{"compound": "gas-phase dissociation SiMe(SiH3) → Si(SiH3) + CH3", "method": "PBE0-D3(BJ)//ωB97X-D3(BJ)", "remark": "not checked against measurements", "0 K bond dissociation energy [eV]": 2.98}
{"compound": "an isolated pair of neutral Ca and Re atoms", "system": "lowest electronic state found, head-on collision, by centre-of-mass energy", "method": "scalar-relativistic r2SCAN", "remark": "not checked against measurements; lacks spin-orbit coupling, which matters here", "distance of closest approach at 1 eV [Å]": 1.914, "distance of closest approach at 3 eV [Å]": 1.768, "distance of closest approach at 10 eV [Å]": 1.550, "distance of closest approach at 30 eV [Å]": 1.331, "distance of closest approach at 100 eV [Å]": 1.070}
{"compound": "the gas-phase reaction MoO2Br2 + B(OH)(OSiH3)2 → MoO2(OB(OSiH3)2)Br + HBr", "system": "second reactant: a molecular model of boron's hydroxyl; surface modeled: silica", "method": "transition-state theory with Eckart tunneling on r2SCAN-D4//ωB97X-D3(BJ)", "remark": "not checked against measurements; another of the model's groups binds in the highest saddle, which may lie too low", "log10 of the high-pressure-limit rate constant (cm³ molecule⁻¹ s⁻¹) at 100 °C": -22.4, "log10 of the high-pressure-limit rate constant (cm³ molecule⁻¹ s⁻¹) at 200 °C": -21.1, "log10 of the high-pressure-limit rate constant (cm³ molecule⁻¹ s⁻¹) at 300 °C": -20.2, "log10 of the high-pressure-limit rate constant (cm³ molecule⁻¹ s⁻¹) at 400 °C": -19.5}
{"compound": "amorphous In-Ga-Zn oxide (In:Ga:Zn = 3:1:2)", "system": "In atom (bonded to 6 O; 3.55 Å from the defect) at an O vacancy holding one H (charge +1; as H on metal; the missing O was bonded to 3 In and 1 Zn; nearest metals Zn at 1.7 Å, In at 2.2 Å, In at 2.5 Å, In at 2.6 Å and In at 3.4 Å)", "method": "DFT-r2SCAN", "remark": "such values missed their lab check, which had only other elements; a learned potential made the glass; includes a lasting rearrangement of the glass", "¹¹⁵In nuclear quadrupole coupling constant (C_Q) [MHz]": -84, "ηQ": 0.79}
{"compound": "reaction Al(CH3CH(CH2)CH3)3* + TiCpCl3* → Al(CH3CH(CH2)CH3)3Cl* + TiCpCl2* on Al-terminated γ-TiAl(110)", "method": "r2SCAN+rVV10//rev-vdW-DF2", "remark": "this method puts whole depositions too far uphill; the energy of spin polarization is rev-vdW-DF2's; the slab's lower magnetic state isn't used", "reaction energy with each species adsorbed separately [eV]": -1.00}
{"compound": "α-cristobalite SiO2(101) with 4.9 Q3 silanols (single Si-OH) per nm²", "system": "reaction O-SiH(NMe2)2* + H → O-SiH(NMe2)(NMeCH2)* + H2 (hydrogen abstraction by a radical; following O-H* + SiH(NMe2)3 → O-SiH(NMe2)2* + HNMe2; the grafted Si is bonded to one O of the surface), 1.63 nm² surface cell", "method": "r2SCAN+rVV10", "transition-state interatomic distance of the H–H bond made in the reaction [Å]": 1.02, "R(C-H) in the transition-state geometry, bond broken [Å]": 1.28, "lower limit of the transition-state imaginary frequency [cm-1]": 1058}
{"compound": "CH3C(C)OH adsorbed on Ru(0001)", "method": "optB88-vdW//rev-vdW-DF2", "remark": "the same calculation in rev-vdW-DF2 missed its lab check", "energy of formation from CH4(g), H2O(g) and H2(g) [eV]": 2.18}
{"compound": "NH2O⁻ attack on a SiH2(GeH3)-GeH3 cluster representing SiGe with Si–Ge bond rupture in aqueous medium", "system": "3 additional explicit water molecules, 1 M etchant, associative mechanism", "method": "r2SCAN-D4/SMD//B3LYP-D4", "remark": "this method missed its lab check", "Gibbs free energy of the reactant complex relative to the separated reactants at 25 °C [kJ mol⁻¹]": 24.6, "Gibbs free energy of the first intermediate (adduct) relative to the separated reactants at 25 °C [kJ mol⁻¹]": 7.4, "free energy of the second transition state (Si–Ge bond breaking) relative to the isolated reactants at 25 °C [kJ mol⁻¹]": 57.2, "Gibbs free energy change at 25 °C from the separated reactants to the second intermediate, with the bond broken and a new group bonded to the central atom [kJ mol⁻¹]": 24.0, "ΔG(TS3) vs. separated reactants (Si–O formation, H transfer, 25 °C) [kJ mol⁻¹]": 34.8, "ΔG of the product complex vs. separated reactants (25 °C) [kJ mol⁻¹]": -43.4}
{"compound": "gas-phase reaction Al(N(CH3)2)Cl2 → AlHCl2 + CH3NCH2", "method": "transition-state theory on PBE0-D3(BJ) with Lindemann falloff", "remark": "the same calculation in ωB97M-V missed its lab check on main-group rates; the saddle lies below the separated products", "log10 of the pressure-dependent rate constant in s⁻¹ at 300 °C and 100 Pa of N2": -1.2}
{"compound": "clean W(110)", "system": "tricarbonyl(trimethylenemethane)ruthenium adsorbed on a full inhibitor layer of 3-hexyne (bound by hexyne → C6H9* + ½ H2; 3.4 per nm²), less one molecule per cell,, 1.48 nm² supercell", "method": "transition-state theory on optB88-vdW//r2SCAN+rVV10", "remark": "not checked against measurements; with estimated vibrations", "activation energy for molecular desorption from the Arrhenius equation at 250 °C [eV]": 1.07, "lg(k_des/s⁻¹), molecular desorption, T = 150 °C": 7.6, "lg(k_des/s⁻¹), molecular desorption, T = 250 °C": 10.0, "lg(k_des/s⁻¹), molecular desorption, T = 350 °C": 11.7}
{"compound": "bond scission of adsorbed CH3OH that gives CH3* and OH* on the Si-terminated (10-12) surface of TaSi2", "method": "r2SCAN+rVV10//rev-vdW-DF2", "remark": "the same calculation in rev-vdW-DF2 missed its lab check; a structure isn't fully relaxed; a lower path, on which other bonds change too, may exist", "forward activation barrier from the adsorbed reactant [eV]": 1.01, "transition-state level on the energy profile, with the gas-phase reactant as zero [eV]": 0.33}
{"compound": "O vacancy near the interface of amorphous HfO2 on one-layer WSe2", "system": "2.0 Å into the amorphous HfO2 from interface 1, total charge 0, reaction: the O vacancy + H2 → 2 H on its cations", "method": "RPBE", "remark": "one path at one site in one model; the H2 is bound to the site; not checked against measurements", "formation energy of the final state from the neutral site and gas-phase H2 [eV]": -1.20}
{"compound": "5-layer stack of BN in Ab Ba Cb Bc Cb stacking", "system": "anion positions in capital letters, lowest atomic plane first", "method": "rev-vdW-DF2", "remark": "not checked against measurements", "unit-cell parameter frozen at the single-layer value [Å]": 2.509, "binding energy per interface between layers [meV/Å^2]": 21.21, "dipole potential step (upper vacuum relative to lower vacuum) [mV]": -142.8, "out-of-plane 2D polarization (positive upward) [pC/m]": -1.264}
{"compound": "elementary reaction SiH4* → SiH3* + H* on the Si-terminated (111) surface of C54-phase TiSi2 at a preadsorbed Ti coverage of 17.6 nm⁻²", "system": "surface cell area 1.36 nm²", "method": "harmonic transition-state theory on RPBE//rev-vdW-DF2", "remark": "an adsorbed state may be short-lived; it may split as it lands; the program warned about an electronic state; the saddle is mainly another motion than the bond's breaking", "log10 of the rate constant of the forward reaction in s⁻¹ at 200 °C": 11.6, "log10 of the rate constant of the forward reaction in s⁻¹ at 300 °C": 11.7, "log10 of the rate constant of the forward reaction in s⁻¹ at 400 °C": 11.7}
{"compound": "an O vacancy holding two H in amorphous In-Ga-Zn oxide (In:Ga:Zn = 5:1:6)", "system": "mean over sites", "method": "HISS", "remark": "a learned potential made the glass; not checked against measurements", "energy of reaction per H for incorporation of H from H2 gas into the vacancy, q = 0 before and 0 after filling, EF at CBM (negative = exothermic) [eV]": 0.17, "energy of reaction per H for incorporation of H from H2 gas into the vacancy, q = +2 before and 0 after filling, EF at CBM (negative = exothermic) [eV]": -0.03}
{"compound": "wurtzite GaN co-doped with Li (4.17% of cation sites) and Ti (8.33% of cation sites)", "system": "zero stress, one Ga42Ti4Li2N48 special quasirandom structure (SQS)", "method": "r2SCAN+rVV10", "remark": "this method missed its lab check", "ordinary component of the high-frequency dielectric tensor, E ⊥ c": 5.66, "ε∞ parallel to c": 5.84}